DFT results

A surface Si atom (bonded to F and 3 O, and to N of the adsorbate; 1.4 Å below the adsorbate-free surface's top heavy atom) beside intact adsorbed pyridine on a-SiO2 (4.1 F/nm²) (coverage 0.69 × 10¹⁴ cm⁻²) was studied in r2SCAN+rVV10 (remark: one small patch, and a learned potential made the glass; the surface is metastable, as it has a lower form), where its bonded Si–F distance equals 1.60 Å, its smallest bond length d(Si–O) equals 1.66 Å, its longest Si-O bond distance equals 1.67 Å and its Si–N(ads) bond length equals 2.09 Å.
A surface Si atom (bonded to F and 2 Si, and to O of the adsorbate; 1.4 Å below the adsorbate-free surface's top heavy atom) beside reacted acetic acid (inserted into a surface Si-Si bond) on Si(100)-(2×1), with one F on each dimer atom (coverage 0.85 per nm²) was studied in r2SCAN+rVV10 (remark: other products may be lower), where its bonded Si–F distance equals 1.60 Å, its d_min(Si–Si) equals 2.32 Å, its max. Si-Si bond distance equals 2.36 Å and its Si–O(ads) bond length equals 1.64 Å.
Si on Hf's site next to interstitial F in monoclinic HfO2 [P21/c] (charge -1, C1 symmetry) was studied in HSE06 at r2SCAN's lattice, where its Si-F bond distance at the defect site equals 1.528 Å.
A Si atom (bonded to F and 3 C) of intact adsorbed SiMe3F on 0.25 ML O(hcp)/Ru(0001)-(2×2) (coverage 0.99 × 10¹⁴ cm⁻²) was studied in r2SCAN+rVV10, where its bonded Si–F distance equals 1.65 Å, its bonded Si–C distance equals 1.85 Å and its Δz above the uppermost heavy atom of the adsorbate-free surface equals 2.6 Å.